DFT results

formula & space group & system & method & remark & result \\
\hline
product complex of the gas-phase reaction RuCp2 + Si(OH)(NH2)3 → Ru(OSi(NH2)3)Cp + CpH & - & singlet; second reactant: a molecular model of a silanol on nitride; surface modeled: silicon nitride & ωB97X-D3(BJ) & - & Ru-C bond length (bond that breaks during the reaction) 2.16 Å; MBO(Ru–C) for the bond broken during the reaction 1.31; H-O bond length (bond that breaks during the reaction) 2.25 Å; MBO(H–O) for the bond broken during the reaction 0.00; r_Ru–O (bond formed during the reaction) 2.11 Å; Mayer bond order for the ruthenium–oxygen bond established in the course of the reaction 0.50 \\
Zr3As2 & Pnma, #62 & crystal structure from r²SCAN, cell edges b, c, a in order of increasing length & GGA-PBEsol & - & areal ballistic conductance for transport normal to the (001) plane 0.277 ×10¹⁵ S/m²; areal ballistic conductance for transport normal to the (100) plane 0.237 ×10¹⁵ S/m²; areal ballistic conductance for transport normal to the (010) plane 0.221 ×10¹⁵ S/m²; areal ballistic conductance for transport normal to the (110) plane 0.223 ×10¹⁵ S/m²; areal ballistic conductance for transport normal to the (101) plane 0.270 ×10¹⁵ S/m²; areal ballistic conductance for transport normal to the (011) plane 0.231 ×10¹⁵ S/m² \\
fcc Rh(111)/NaCl-type TaC(001) (4 atomic layers)/fcc Rh(111) stack & - & stacking sequence from the bottom, 5:3:5 surface-cell match, coherency strain at most 2.9%, relative azimuthal rotation of close-packed rows between neighbours 14° then 14°, untwinned leads of identical orientation & LAK + Landauer transport & the same calculation in r2SCAN missed its lab check on sharp joins of pure metals; an idealized interface & Sharvin-corrected specific resistance 1.92 fΩ m²; 1 − T̄ (T̄ = mean electron transmission probability) 81.2 %; conductance per area from the Landauer formula 0.4229 ×10¹⁵ S/m² \\
a-In-Ga-O (cation ratio In:Ga = 1:5) & - & H atom (neighbours Ga at 1.58 Å (which has 2 O); nearest O at 2.60 and 2.69 Å) at an O vacancy holding one H (charge 0; as H on metal; the missing O was bonded to 3 Ga; nearest metals Ga at 1.8 Å, Ga at 2.1 Å, Ga at 2.3 Å, Ga at 3.2 Å and Ga at 3.3 Å) & HSE06 on r²SCAN geometries & not checked against measurements; a learned potential made the glass; it may ionize in a larger cell; this form is never the stable one in HSE06 & ¹H a_iso 75.9 MHz; principal value of A(¹H) with the smallest magnitude 73.3 MHz; principal hyperfine parameter A_ii of ¹H (second largest in magnitude) 74.4 MHz; principal value of A(¹H) with the largest magnitude 80.0 MHz \\
diamond cubic Si & Fd-3m & F on Si's site, neutral, 1 unpaired electron, F relaxed off the site, like an interstitial beside a vacancy, 1e20 defects/cm³ & r²SCAN + T-matrix and Boltzmann transport & this method missed its lab check; leaves out scattering by the defect's spin or reorientation; rough, as its spin state depends on the k-points; rough, as an atom is too loosely held to be harmonic & lattice thermal conductivity suppression (1 − κ_L/κ_L,0) at room temperature 71 %; added lattice thermal resistivity Δ(1/κ_L) at room temperature 15 m K/kW \\
CN adlayer on the Si-terminated (10-11) surface of hexagonal MoSi2 & - & slab area 1.07 × 10⁻¹⁴ cm² per cell & rev-vdW-DF2 & not checked against measurements; the surface itself rearranges; at best metastable in rev-vdW-DF2; may be far too high, as forms that rebuild the surface were set aside & adlayer energy of formation normalized per adsorbate, 13.1 adsorbates per nm², reference gases CH4, NH3 and H2 2.65 eV; adlayer energy of formation normalized per adsorbate, 15.0 adsorbates per nm², reference gases CH4, NH3 and H2 3.07 eV \\
Cr(CO)6 on clean anatase TiO2(101) & - & adsorbed as the whole molecule, 0.86 per square nanometre & r²SCAN+rVV10 & not checked against measurements & electronic adsorption energy ΔE_ads, exothermic negative -0.87 eV \\
clean (110) surface of tungsten & - & reaction Hf(NMe2)4 → Hf(NMe2)3* + NMe2* (Hf(NMe2)4 = tetrakis(dimethylamido)hafnium) at a full inhibitor layer of pyrrole (bound by pyrrole → C4H4N* + ½ H2; 4.7 per nm²), A = 1.48 nm², P = 10 Pa & transition-state theory on r²SCAN+rVV10 & not checked against measurements; from a constrained structure, not a true saddle; the final products' energy is unknown; with estimated vibrations & log10 of the net rate per site in s⁻¹ at 150 °C, ignoring competing reactions -54.0; log10 of the net rate per site in s⁻¹ at 250 °C, ignoring competing reactions -45.0; log10 of the net rate per site in s⁻¹ at 350 °C, ignoring competing reactions -38.9 \\